DFT results

formula	system	method	remark	result
H_i in the interfacial region of Si4O5N2 on Si(001)	4.3 Å deep in the amorphous Si4O5N2 measured from interface #1, number of bonds: 1 to N for charge +1 e, 1 to Si for charge -1 e	hybrid DFT (HSE06)	one site in one model	total spin magnetic moment (q = 0) 1 Bohr magnetons; IAO partial charge on H (charge state 0) 0.01 e; max. Hirshfeld spin per atom (H, q = 0) 0.79 Bohr magnetons
regular Si-Si bond with added 2 F near the interface of nitrided SiO2 on Si(001)	1.2 angstroms inside the silicon from interface 1	hybrid DFT (HSE06)	one site in one model	total spin magnetic moment (q = 0) 0.00 Bohr magnetons
V_O near the SiO2/4H-SiC(11-20) interface	distance to interface 2 = 0.6 Å, in a-SiO2, nearest neighbors 1 × C, 1 × Si	hybrid DFT (HSE06)	one site in one model	total spin magnetic moment (q = 0) 0.00 Bohr magnetons; shortest distance between neighbouring atoms across the vacancy, C-Si, charge state 0 2.10 Å
V_O with NH added, near the amorphous HfO2/amorphous In2O3 interface	0.6 Å from interface 1 on the amorphous In2O3 side	hybrid DFT (HSE06)	one site in one model; the passivant doesn't stay bonded at the defect	total spin magnetic moment (q = +4) 0.00 Bohr magnetons
N_O + H near the a-Al2O3/bixbyite-In2O3(001) interface	site in bixbyite In2O3, depth 0.1 Å, origin at interface 1	hybrid DFT (HSE06)	one site in one model; the passivant doesn't stay bonded at the defect	total spin magnetic moment (q = +3) 1 Bohr magnetons; max. Hirshfeld spin per atom (O, q = +3) 0.51 Bohr magnetons
missing O atom with N added, near the boundary of amorphous SiO2 on amorphous InGaZnO4 (model 2)	1.2 Å from interface 1 on the amorphous InGaZnO4 side	hybrid DFT (HSE06)	one site in one model	total spin magnetic moment (q = +1) 0.00 Bohr magnetons; shortest bond distance from the N atom, to a neighbouring O, charge state +1 1.5 Å; IAO partial charge on N (charge state +1) -0.90 e
near-interfacial oxygen vacancy in the HfO2/Si(001) system	1.0 Å into the amorphous HfO2 from interface 2, the lower (001) face of Si against HfO2, at a site bonded to 1 Hf + 1 Si	hybrid DFT (HSE06)	one site in one model	total spin magnetic moment (q = +2) 0.00 Bohr magnetons; shortest distance between neighbouring atoms across the vacancy, Si-Hf, charge state +2 4.10 Å
oxygen vacancy with incorporated nitrogen near the interface between amorphous Al2O3 and the amorphous InGaZnO4 beneath it	1.6 Å from interface 2 on the amorphous InGaZnO4 side	hybrid DFT (HSE06)	one site in one model	total spin magnetic moment (q = +4) 1 Bohr magnetons; shortest bond distance from the N atom, to a neighbouring O, charge state +4 1.131 Å; IAO partial charge on N (charge state +4) -0.01 e; max. Hirshfeld spin per atom (N, q = +4) 0.44 Bohr magnetons